{"formula": "HfO2 + 6.25 at.% Te (cation basis), orthorhombic Pbca, antipolar", "case": "fully relaxed Hf30Te2O64 supercell, one special quasi-random structure", "xc": "r²SCAN+rVV10", "V per cation [Å³]": 33.25}
{"formula": "P–Ti pair (neutral atoms, isolated)", "case": "lowest electronic state found, relative to the separated-atom limit", "xc": "scalar-relativistic LDA", "remark": "not checked against measurements", "E_int at R = 1.6 Å [eV]": -0.139, "E_int at R = 1.8 Å [eV]": -3.644, "E_int at R = 2 Å [eV]": -4.647}
{"formula": "low-cristobalite SiO2 (101) facet terminated by single silanols at 4.9/nm²", "case": "Cl atom (in Cl3H2MoO2; bonded to Mo; one of 3 alike) of the adsorbed product of the step O-MoOCl3* + H2O → O-MoCl3(OH)2* (earlier: MoOCl4 binds at O-H and loses Cl as HCl), adsorption density 0.61 nm⁻²", "xc": "r²SCAN ΔSCF on r²SCAN+rVV10 geometries", "remark": "not checked against measurements; the product may have lower forms", "chemical shift ΔE_b of the chlorine 2p3/2 binding energy relative to chlorine bonded to molybdenum in MoOCl4 vapour [eV]": -1.06, "Cl 2p3/2 CLS in the initial-state approximation, relative to Cl bonded to Mo in isolated MoOCl4 molecules [eV]": -0.34, "final-state contribution to the Cl 2p3/2 core-level shift relative to Cl bonded to Mo in gas-phase MoOCl4 [eV]": -0.72}
{"formula": "Si (elemental silicon)", "case": "interstitial carbon (C_i)", "xc": "DFT-HSE06", "remark": "a charge may not be stable; a lower state may be missing; this method missed its lab check", "lowest value of q among the stable charge states [e]": -1}
{"formula": "low-density amorphous InGaZnO4 (5.53 g/cm³)", "case": "O atom (neighbours Ga at 1.86 Å (which has 4 O), Zn at 1.86 Å (4 O), Ga at 1.90 Å (4 O)), no defects, quench #6", "xc": "LAK ΔSCF on r²SCAN geometries", "remark": "not checked against measurements; a learned potential made the glass", "O 1s core-level binding energy shift relative to the O average in the defect-free film [eV]": -0.12}
{"formula": "initially bare Si0.5Ge0.5(100), with buckled dimers (p(2×2)), after adsorbing 6.5 F per nm²", "case": "periodic surface cell, 1.23 nm² in area", "xc": "RPBE//r²SCAN+rVV10", "remark": "a rebuilt layer, which a real surface needn't reach; one random arrangement of the alloy; r2SCAN+rVV10 missed its lab check on level shifts", "vacuum level shift relative to the unmodified surface, referenced to the electrostatic potential deep in the slab [eV]": 0.84}
{"formula": "pristine Ru(0001)", "case": "reaction HfI4 → HfI3* + I* at a full inhibitor layer of butanal (bound by butanal → C4H7O* + ½ H2; 3.8 per nm²), 1.57 nm² surface unit cell, gas-phase pressure of 10 Pa", "xc": "transition-state theory on rev-vdW-DF2//r²SCAN+rVV10", "remark": "not checked against measurements; from a constrained structure, not a true saddle; the inhibitors move aside, over an unknown barrier; the rate leaves out the wait in a deeper state, so may be far too fast; the top may be a constrained point on the way into the layer; with estimated vibrations", "k_B T² d ln k/dT for the reaction from the adsorbed state at 250 °C [eV]": 0.33, "log10 of the forward rate constant from the adsorbed state (s⁻¹) at 250 °C": 8.9, "log10 of the back-reaction rate constant in s⁻¹ at 250 °C": -7.0, "log10 of the reaction probability per impingement at T = 250 °C": -4.8}
{"formula": "an adlayer of atomic C on Ir(111)", "case": "1.03 nm² cell", "xc": "rev-vdW-DF2", "remark": "a forced packing, past saturation; lies above a mixture of thinner and denser layers in rev-vdW-DF2", "average formation energy per adsorbate at a coverage of 13.6 nm⁻², relative to gas-phase CH4 and H2 [eV]": 2.91}
{"formula": "the gas-phase protolysis SiH2Cl2 + HN(CH3)2 → SiHCl2N(CH3)2 + H2", "xc": "transition-state theory with Eckart tunneling on ωB97M-V//ωB97X-D3(BJ)", "remark": "this method missed its lab check on rates", "log₁₀ reaction probability per collision (100 °C, high-pressure limit)": -20.7, "log₁₀ reaction probability per collision (200 °C, high-pressure limit)": -17.7, "log₁₀ reaction probability per collision (300 °C, high-pressure limit)": -15.6, "log₁₀ reaction probability per collision (400 °C, high-pressure limit)": -14.0}
{"formula": "Ga2O3", "sg": "C2/m", "case": "β-gallia-type structure, axes b < c < a, β = 104°, in shear on (001) along [010], other stresses relaxed", "xc": "HSE06 on r²SCAN geometries", "remark": "on a coarse k-mesh that may miss the band edges", "E_g at the highest stress reached with r2SCAN [eV]": 4.12}
{"formula": "a free-standing (110) film of 6 cation layers cut from tetragonal (P42/nmc) HfO2", "case": "indexed on a 3.6 × 3.6 × 5.2 Å cell, with 1 HF taken up on each face per 26 Å² cell", "xc": "HSE06 on r²SCAN+rVV10 geometries", "remark": "not checked against measurements; it may have no barrier to the lower form; only metastable", "surface energy per unit area (mean of both faces, relative to the crystal and free HF at 0 K) [J/m2]": 0.50, "total energy referenced to the bulk monoclinic (P21/c) crystal and isolated HF molecules at T = 0 K [meV per cation]": 290.5}
{"formula": "the gas-phase dissociative ionization e⁻ + ReS3 → ReS2⁺ + S + 2 e⁻", "xc": "r²SCAN-D4//ωB97X-D3(BJ)", "remark": "not checked against measurements; a ground state's spin is unsure", "0 K thermochemical threshold energy [eV]": 13.54}
{"formula": "intermetallic TiCr2", "sg": "Fd-3m", "xc": "DFT-PBEsol", "remark": "not checked against measurements", "electron-phonon coupling constant λ": 0.252, "transport electron-phonon coupling constant λ_tr": 0.253, "logarithmic average phonon frequency ω_log [meV]": 27.1}
{"formula": "surface reaction CHNH* → CH* + NH* on the N termination of ε-phase TaN(10-11)", "xc": "harmonic transition-state theory on r²SCAN+rVV10//rev-vdW-DF2", "remark": "the same calculation in rev-vdW-DF2 missed its lab check on barriers", "decadic logarithm of the forward rate coefficient in s⁻¹ at 200 °C": -4.8, "decadic logarithm of the forward rate coefficient in s⁻¹ at 300 °C": -1.6, "decadic logarithm of the forward rate coefficient in s⁻¹ at 400 °C": 0.7, "log10 of the backward rate constant in site⁻¹ s⁻¹ at 300 °C and unit coverages": -10.4}
{"formula": "CoAl (cobalt monoaluminide)", "sg": "Pm-3m", "case": "V_Co–Cl complex, Cl adjacent to 8 Al and 5 Co", "xc": "DFT-r2SCAN", "remark": "run without spin, though r2SCAN would give the crystal moments", "Cl Bader charge [e]": -1.24, "Cl Bader volume [Å³]": 16.5}
{"formula": "Ge(110) with H termination away from the reaction site", "case": "reaction GeH4(g) → GeH3* + H* (dissociative adsorption) at two bonded surface atoms (bare Ge and bare Ge), slab model with a 1.36 nm² lateral cell", "xc": "transition-state theory on HSE06-D3(BJ)//r²SCAN+rVV10", "remark": "r2SCAN+rVV10 missed its lab check on barriers", "log10 of the reaction rate per free site in s⁻¹ from the gas at 1 Torr and 300 °C": -0.9, "log10 of the reaction rate per free site in s⁻¹ from the gas at 1 Torr and 400 °C": -0.3, "log10 of the reaction rate per free site in s⁻¹ from the gas at 1 Torr and 500 °C": 0.1, "log₁₀ of the first-order rate constant for reaction from the adsorbed state, in s⁻¹, at 300 °C": 4.9, "log₁₀ of the first-order rate constant for reaction from the adsorbed state, in s⁻¹, at 400 °C": 5.9, "log₁₀ of the first-order rate constant for reaction from the adsorbed state, in s⁻¹, at 500 °C": 6.7}
{"formula": "4H-SiC", "sg": "P63mc", "case": "Cl on C's site, on the hexagonal site of C, net spin 1 μB at charge +2 and 0 μB at charge +1", "xc": "DD-r²SCAN", "remark": "the spin is unsure; such values missed their lab check", "lattice relaxation energy in charge state +2, starting from the relaxed structure of charge state +1 [eV]": 0.50, "Huang–Rhys factor in charge state +2, starting from the geometry of charge state +1": 7.6, "1D effective phonon energy ħΩ, charge +2, +2/+1 CCD [meV]": 60, "lattice relaxation energy in charge state +1, starting from the relaxed structure of charge state +2 [eV]": 0.35, "Huang–Rhys factor in charge state +1, starting from the geometry of charge state +2": 5.3, "1D effective phonon energy ħΩ, charge +1, +2/+1 CCD [meV]": 58}
{"formula": "Si–H oxidation reaction between Si(OH)2F-H and CH3C(O)OOH in water", "case": "3 extra explicit H2O, [etchant] = 1 M, multistep oxidation pathway", "xc": "PBE0-D3(BJ)/SMD//B3LYP-D4", "remark": "this method missed its lab check", "Gibbs free energy barrier at 25 °C (largest rise from the reactants or any preceding minimum) [kJ mol⁻¹]": 71.1, "log10(k_Eyring/s⁻¹) per bond at 25 °C with 1 mol/L etchant": 0.3}
{"formula": "dissociative (e,2e) reaction of gas-phase Ni(O2CH)2 leading to neutral Ni(O2CH) and structurally rearranged O2CH⁺", "xc": "r²SCAN-D4//ωB97X-D3(BJ)", "remark": "not checked against measurements; a ground state's spin is unsure", "0 K thermochemical threshold energy [eV]": 12.02}
{"formula": "Na–Se pair (neutral atoms, isolated)", "case": "lowest-energy state found, ratio of the interatomic potential to the unscreened nuclear repulsion", "xc": "scalar-relativistic r²SCAN", "remark": "not checked against measurements", "screening function of the repulsive pair potential at 1.1 Å": 0.00805, "screening function of the repulsive pair potential at 1.2 Å": 0.00593, "screening function of the repulsive pair potential at 1.3 Å": 0.00441, "screening function of the repulsive pair potential at 1.4 Å": 0.00326, "screening function of the repulsive pair potential at 1.5 Å": 0.00233, "screening function of the repulsive pair potential at 1.6 Å": 0.00158}
{"formula": "atomic O on the Al-terminated θ-CuAl2(001) surface", "case": "weakest-bound O at 9.6 atoms/nm² (7/cell), most stable site, others still adsorbed", "xc": "rev-vdW-DF2", "remark": "the layer reconstructs the surface, and other reconstructions may be lower", "maximum host-atom displacement induced by all O atoms in the cell [Å]": 1.48, "host-lattice strain energy per cell due to all O atoms [eV]": 3.49}
{"formula": "monoclinic (P21/c) Hf0.5Zr0.5O2 with Lu on 6.25% of the cation sites and compensating vacancies on 1.56% of the O sites", "case": "clamped to the polar phase's (111) plane at 0% biaxial strain, in its own lowest orientation, one quasi-random Hf15Zr15Lu2O63 cell", "xc": "DFT-PBEsol", "remark": "not checked against measurements; the monoclinic phase is strongly distorted", "calculated E_gap (counting any defect levels) [eV]": 3.70}
{"formula": "Ta(NtBu)(NEt2)3 adsorbed on Mo(110), with half a layer of O in threefold hollows (2×1)", "case": "non-dissociative adsorption, θ = 0.55 nm⁻²", "xc": "r²SCAN+rVV10", "Bader charge on the adsorbate (net, positive for electron loss) [e]": 0.31, "adsorption-induced work function change [eV]": -1.31}
{"formula": "a-SiOₓ (x = 1.5, Si44O66 model)", "case": "reaction Si-Si + NH3 → Si-NH2 + H-Si of one molecule with one Si-Si bond, one typical bond, r = 2.29 Å, attacked Si with CN_O = 2 and CN_Si = 2, leaving Si with CN_O = 1 and CN_Si = 3, leaving-atom angles to the bond 101°/104°/110°", "xc": "PBE0-D3(BJ) on r²SCAN+rVV10 geometries", "remark": "the glass is a bond-switching model", "calculated zone-center band gap of the bare supercell before adding the molecule [eV]": 4.58, "calculated HOMO–LUMO gap of the reactant-complex cell at Γ [eV]": 4.60, "calculated gamma-point energy gap of the simulation cell at the TS geometry [eV]": 4.54, "calculated E_g (supercell, Γ, product state) [eV]": 4.81}
{"formula": "AlN:Hf,C (rock salt, Hf cation fraction 4.17%, C anion fraction 4.17%)", "case": "fully relaxed Al46Hf2C2N46 supercell, one special quasi-random structure", "xc": "DFT (LDA)", "remark": "the same calculation in r2SCAN+rVV10 missed its lab check", "energy above the wurtzite phase [meV per formula unit]": 194.9}
{"formula": "perovskite SrTiO3 with 1 Zr for Ti in 4 formula units", "case": "(001) film at -2% biaxial strain, space group P4, pseudocubic axes a ≤ b", "xc": "DFT (LDA)", "remark": "not checked against measurements; for one orientation of the dopants; the cell is polar, so this may be a frozen ferroelectric's response; omits the quantum motion that keeps real SrTiO3 non-polar; includes local shifts around the defects", "polarization estimated from nominal ionic charges [μC cm⁻²]": 10.8}
{"formula": "non-crystalline Si3N4 with areal densities of 4.3 fluorine atoms/nm² and 4.3 NH groups/nm²", "case": "etch step (*N)2SiF2 + CHF3(g) → (*N)SiF3 + *N(CHF2) (CHF3 breaking the Si-N back bond; once the site has reacted with 1 HF), 1.16 nm² slab cell, reaction at the Si with starting bonds of 1.58 and 1.58 Å to F and 1.72 and 1.74 Å to N, of which the 1.72 Å one is cleaved", "xc": "HSE06-D3(BJ)//r²SCAN+rVV10", "remark": "one patch of a glass that a learned potential made; one site of one small amorphous model; the surface is metastable, as it has a lower form", "calculated gap between the highest occupied and lowest unoccupied levels of the thin slab before reaction, including surface states [eV]": 5.04, "vacuum-aligned HOMO level of the starting slab [eV]": -6.97, "lowest unoccupied level of the slab relative to the vacuum level before reaction [eV]": -1.93, "calculated HOMO–LUMO gap of the thin slab at the transition state, including surface states [eV]": 2.20}
{"formula": "the gas-phase protolysis B(CH3)3 + HCOOH → B(CH3)2(OCHO) + CH4", "xc": "PW6B95-D3(BJ)//ωB97X-D3(BJ)", "remark": "the same calculation in ωB97M-V missed its lab check on activation energies", "activation enthalpy at 298 K relative to the separated reactants on the singlet surface [kJ mol⁻¹]": 34.9}
{"formula": "MoSi2", "sg": "I4/mmm", "case": "randomly placed Si atoms on Mo sites, 12.2 per 100 lattice sites, or 37% of the Mo sites, atoms at rest, averaged over directions", "xc": "LDA + Kubo-Greenwood on PBEsol geometries", "remark": "not checked against measurements; the host has few or slow carriers, so it may be off severalfold; the lattice partly rebuilt itself on relaxing", "ρ_0 [μΩ·cm]": 198, "specific residual resistivity of the defects ρ_0/c [μΩ cm per % of sites]": 16}
{"formula": "[HfCl6]²⁻ anion in water", "case": "geometry: octahedral, multiplicity: 1", "xc": "B3LYP-D4/C-PCM with no outer waters", "d(Hf–Cl) [Å]": 2.499}
{"formula": "bare alpha-Al2O3 (0001)", "case": "C atom (in C2H5Zn; bonded to 2 H, C and Zn) of reacted ZnEt2 (split into C2H5Zn (on O) and C2H5 (on Al)), adsorption density 0.73 nm⁻²", "xc": "HSE06 ΔSCF on r²SCAN+rVV10 geometries", "remark": "its lab check passed, but had no case like this; other products may be lower", "C 1s binding energy (referenced to the vacuum level of the adsorbate-free surface, calibrated to one measured line) [eV]": 288.79}
{"formula": "titanium-doped HfO2, orthorhombic, space group Pbcn (No. 60), 37.5% cation-site doping", "case": "fully relaxed Hf20Ti12O64 supercell, one special quasi-random structure", "xc": "r²SCAN+rVV10", "effective coordination number of titanium": 5.5, "mean bond length around Ti [Å]": 1.958, "effective coordination number of hafnium": 5.8, "mean bond length around Hf [Å]": 2.068, "effective coordination number of oxygen": 2.8, "mean bond length around O [Å]": 2.021}